With SevenNet-l3i5 (machine-learned potential), we obtain for Nb4B2SnAs (space group P-6m2) (remark: without LO-TO splitting) an ω$_{max}$(Γ) of 505 1/cm.
Calculations on rhombohedral ordered CuAl$_{0.5}$Ga$_{1.5}$O$_{4}$ (space group R$\bar{3}$m) with PBEsol (remark: without LO-TO splitting) yield an ω$_{max}$(Γ) of 668 1/cm.
Calculations on rhombohedral ordered AlP$_{0.5}$As$_{0.5}$ (space group R3m) with PBEsol (remark: without LO-TO splitting) yield an ω$_{max}$(Γ) of 417 1/cm.
With r²SCAN, we obtain for TiAl (space group Fd-3m) (remark: without LO-TO splitting) an ω$_{max}$(Γ) of 293 1/cm.
With HSE06, we obtain for Mg2IrCuN2 (space group Pmmm) (remark: without LO-TO splitting) an ω$_{max}$(Γ) of 1076 1/cm.
With PBEsol, we obtain for hexagonal Ca$_{2}$IN (space group P6$_{3}$/mmc) (+3% (10$\bar{1}$0) biaxial strain, out-of-plane dimension fixed) (remark: without LO-TO splitting) an ω$_{max}$(Γ) of 443 1/cm.
Calculations on orthorhombic GeNi (space group Pnma) (biaxial ε$_{∥}$ = -0.8%, (010) plane) with HSE06 (remark: without LO-TO splitting) yield an ω$_{max}$(Γ) of 282 1/cm.
Calculations on tetragonal AuCuIn$_{4}$ (space group P4/mmm) (biaxial ε$_{∥}$ = +0.5%, (110) plane) with HSE06 (remark: without LO-TO splitting) yield an ω$_{max}$(Γ) of 159 1/cm.
Calculations on SrPbF6 (space group R-3) with PBEsol (remark: without LO-TO splitting) yield an ω$_{max}$(Γ) of 500 1/cm.
With r²SCAN, we obtain for monoclinic BaI$_{4}$Li$_{2}$ (space group C2/m) (remark: without LO-TO splitting) an ω$_{max}$(Γ) of 303 1/cm.
Calculations on Ta3Te (space group Pm-3n) with PBEsol (remark: without LO-TO splitting) yield an ω$_{max}$(Γ) of 229 1/cm.
Calculations on rhombohedral O$_{8}$Sr$_{3}$Ta$_{2}$ (space group R$\bar{3}$m) (constrained to the Ba$_{3}$Ta$_{2}$O$_{8}$ lattice) with PBEsol (remark: without LO-TO splitting) yield an ω$_{max}$(Γ) of 830 1/cm.
With PET-OMat-S (machine-learned potential), we obtain for AlIn3Te4 (space group Pm-3m) (remark: without LO-TO splitting) an ω$_{max}$(Γ) of 116 1/cm.
With r²SCAN, we obtain for trigonal Ag$_{2}$AuSn (space group P3m1) (remark: without LO-TO splitting) an ω$_{max}$(Γ) of 153 1/cm.
With MACE-MPA-0 (machine-learned potential), we obtain for trigonal CaCu$_{2}$ScSn$_{2}$ (space group P$\bar{3}$m1) (remark: without LO-TO splitting) an ω$_{max}$(Γ) of 187 1/cm.
With SevenNet-l3i5 (machine-learned potential), we obtain for Ca2OTe (space group I-42d) (remark: without LO-TO splitting) an ω$_{max}$(Γ) of 401 1/cm.